First-principles data

Task: estimate the LAK ΔSCF on r2SCAN geometries result for a Ga atom (neighbours O at 1.82, 1.82, 1.84 and 1.87 Å; nearest metal Zn at 2.99 Å) in amorphous InGaZnO₄ quenched at 3 K/ps (quenched structure 5, no defects) (remark: not checked against measurements; a learned potential made the glass).
Answer: core-level Ga 2p binding-energy shift (relative to its element's mean in the defect-free film) -0.54 eV

Q: What does CCSD(T)//ωB97X-D3(BJ) give for the gas-phase dissociative ionization e⁻ + AlH(OSiH3) → Al(OSiH3) + H⁺ + 2 e⁻ (remark: not checked against measurements)?
A: The thermochemical threshold energy at 0 K is 15.01 eV.